With HISS, we obtain for N on O's site with added H near the interface of amorphous Al2O3 on amorphous InGa3Zn2O8 (2.5 Å into the amorphous InGa3Zn2O8 from interface 1) (remark: one site in one model; a metastable level in HSE06; the glass itself may hold the carrier; the passivant doesn't stay bonded at the defect; includes a wider rearrangement of the stack; an unsure charge correction; the same calculation in HSE06 missed its lab check) an E_t − E_v (+4/+3), a-InGa₃Zn₂O₈ of 3.07 eV, an E_t − E_v (+3/+2), a-InGa₃Zn₂O₈ of 3.18 eV and an E_t − E_v (+2/+1), a-InGa₃Zn₂O₈ of 3.00 eV.
Calculations on near-interfacial V_O defect with one S atom added, a-HfO₂ on a-InGa₃Zn₂O₈ (distance from interface 1 into the amorphous InGa₃Zn₂O₈: 0.7 Å) with r²SCAN (remark: one site in one model; a metastable level in HSE06; the glass itself may hold the carrier; includes a wider rearrangement of the stack; the same calculation in HSE06 missed its lab check) yield an E_t − E_v (+5/+4), a-InGa₃Zn₂O₈ of 1.22 eV.